Q: What does r²SCAN give for a neutral Sn vacancy in Ba3Au9Sn2 (C2/m) (28-atom cell)?
A: The mean radial displacement of the defect's first coordination shell (positive outward) is 0.077 Å and the largest displacement of a host atom is 0.270 Å.

Q: What does r²SCAN give for a neutral vacancy on the Cu sublattice in PdCuAl2 (P4/mmm, #123) (32 atoms per supercell)?
A: The mean radial displacement of the defect's first coordination shell (positive outward) is -0.059 Å and the largest displacement of a host atom is 0.059 Å.

Task: estimate the PBEsol result for a neutral vacancy on the Ca sublattice in CaFe2Al3 (Cmcm, #63) (24 atoms per supercell).
Answer: mean radial displacement of the defect's first coordination shell (positive outward) -0.055 Å and largest displacement of a host atom 0.378 Å

Q: What does r²SCAN give for a neutral Ti-on-Zr antisite in ZrTiNb2N4 (P3m1) (32-atom cell)?
A: The mean radial displacement of the defect's first coordination shell (positive outward) is -0.050 Å and the largest displacement of a host atom is 0.050 Å.

Q: What does r²SCAN give for a neutral Au vacancy (site 2 of 3) in Au5Ag6Sn (Immm) (36-atom cell)?
A: The mean radial displacement of the defect's first coordination shell (positive outward) is -0.043 Å and the largest displacement of a host atom is 0.083 Å.

Q: What does r²SCAN give for a neutral Ni antisite on the Mg site (next to 10 Mg, 1 Ni and 1 Sn) in Mg14NiSn (P-6m2, #187) (32 atoms per supercell)?
A: The mean radial displacement of the defect's first coordination shell (positive outward) is -0.090 Å and the largest displacement of a host atom is 0.403 Å.

Q: What does r²SCAN give for a neutral Si antisite on the C site (next to 1 C) in GeSi8C3 (Pmm2, #25) (24 atoms per supercell) (remark: doubtful: the result may have an error that comes from the set-up or the analysis)?
A: The mean radial displacement of the defect's first coordination shell (positive outward) is 0.261 Å.

Q: What does r²SCAN give for a neutral vacancy on the Te sublattice (site 5 of 6) in MgCd6SeTe6 (R3m, #160) (42 atoms per supercell)?
A: The mean radial displacement of the defect's first coordination shell (positive outward) is -0.426 Å and the largest displacement of a host atom is 0.847 Å.

Q: What does r²SCAN give for a neutral Pt-on-Sc antisite in ScPtPdNi (Pmmm) (32-atom cell)?
A: The mean radial displacement of the defect's first coordination shell (positive outward) is -0.027 Å and the largest displacement of a host atom is 0.077 Å.

Q: What does r²SCAN give for a neutral vacancy on the F sublattice (6-fold site) in Fr3LuF6 (I4/m, #87) (30 atoms per supercell)?
A: The mean radial displacement of the defect's first coordination shell (positive outward) is 0.082 Å and the largest displacement of a host atom is 0.082 Å.

Q: What does r²SCAN give for a neutral Rh vacancy (site 2 of 3) in Sr3Rh8B6 (Fmmm) (34-atom cell)?
A: The mean radial displacement of the defect's first coordination shell (positive outward) is 0.096 Å and the largest displacement of a host atom is 0.266 Å.

Q: What does r²SCAN give for a neutral Sc antisite on the Zr site in Sc2Zr2Ag (I4/mmm, #139) (25 atoms per supercell)?
A: The mean radial displacement of the defect's first coordination shell (positive outward) is 0.029 Å and the largest displacement of a host atom is 0.037 Å.